DFT results

Calculations on a (001)-oriented surface of fcc Ti (8.2-Å-thick slab) with GGA-PBE yield a surface energy of 1.60 J/m2. Measurements on Ti (P63/mmc) find a mean surface energy of 1.7 J/m².
With r2SCAN meta-GGA, we obtain for a (11-20)-oriented surface of RbSrCO3F (space group No. 187) (13.2-Å-thick slab) a surface energy of 0.51 J/m2.
With DFT-LDA, we obtain for a (11-20)-oriented surface of CaSiGe (space group No. 160) (9.7-Å-thick slab) (remark: doubtful: it includes the strain energy of another functional's geometry) a surface energy of 1.03 J/m2.
With GGA-PBEsol, we obtain for a (100)-oriented surface of Cu2Sb-type MnAlGe (7.7-Å-thick slab) a surface energy of 1.64 J/m2.
With PET-OMat-S (machine-learned potential), we obtain for a (11-20)-oriented surface of TaNb2N3 (space group No. 187) (4.4-Å-thick slab) a surface energy of 2.65 J/m2.
With GGA-PBE, we obtain for the (001) surface of IrPd2NiGe2 (space group P-4m2) (12.9 Å film) a surface energy of 1.15 J/m2.
Calculations on a (010)-oriented surface of orthorhombic NiGe (5.2-Å-thick slab) with GGA-PBEsol yield a surface energy of 1.67 J/m2.
Calculations on a (010)-oriented surface of Ag2InSn (space group No. 11) (9.8-Å-thick slab) with r2SCAN meta-GGA (remark: doubtful: it includes the strain energy of another functional's geometry) yield a surface energy of 0.47 J/m2.
Calculations on a (11-20)-oriented surface of Ti2PBr (space group No. 187) (8.4-Å-thick slab) with GGA-PBE yield a surface energy of 0.91 J/m2.
Calculations on a (100)-oriented surface of Zn6SeTe5 (space group No. 5) (19.1-Å-thick slab) with GGA-PBEsol yield a surface energy of 0.33 J/m2.
With LAK, we obtain for a (11-20)-oriented surface of In2GaAl2P5 (space group No. 160) (8.0-Å-thick slab) (remark: doubtful: it includes the strain energy of another functional's geometry) a surface energy of 0.82 J/m2.
Calculations on a (11-20)-oriented surface of InBAs2 (space group No. 160) (5.7-Å-thick slab) with PET-MAD-S 1.6 (machine-learned potential) yield a surface energy of 0.29 J/m2.
With DFT-LDA, we obtain for a (100)-oriented surface of rutile VO2 (9.1-Å-thick slab) (remark: doubtful: it includes the strain energy of another functional's geometry) a surface energy of 1.07 J/m2.
Calculations on a (11-20)-oriented surface of TaNbC2 (space group No. 166) (7.9-Å-thick slab) with GGA-PBEsol yield a surface energy of 3.57 J/m2.
Calculations on a (110)-oriented surface of WAs (space group No. 109) (4.7-Å-thick slab) with GGA-PBEsol (remark: doubtful: it includes the strain energy of another functional's geometry) yield a surface energy of 1.23 J/m2.
Calculations on a (11-20)-oriented surface of ZrSiC2 (space group No. 160) (9.9-Å-thick slab) with GGA-PBE yield a surface energy of 1.17 J/m2.